Computed values

With ωB97X-D3(BJ), we obtain for gaseous GeHMeCl2⁻ (doublet, anion of: dichloro(methyl)germane) an integrated Hirshfeld spin density on the methyl group of 0.07 and a Hirshfeld spin population on each Cl atom of 0.15. Calculations on gaseous RuCpMe(CO)2⁺ (doublet, cation of: dicarbonyl(cyclopentadienyl)(methyl)ruthenium) with ωB97X-D3(BJ) yield an integrated Hirshfeld spin density on the methyl group of 0.04 and a Hirshfeld spin per CO of 0.08. Calculations on gaseous GeH2MeCl⁺ (doublet, cation of: chloro(methyl)germane) with ωB97X-D3(BJ) yield an integrated Hirshfeld spin density on the methyl group of 0.64 and a Hirshfeld spin population ρ_spin(Cl) of 0.12. With ωB97X-D3(BJ), we obtain for gaseous AlHMeCl⁻ (doublet, anion of: chlorohydrido(methyl)aluminium) an integrated Hirshfeld spin density on the methyl group of 0.09 and a Hirshfeld spin population ρ_spin(Cl) of 0.06.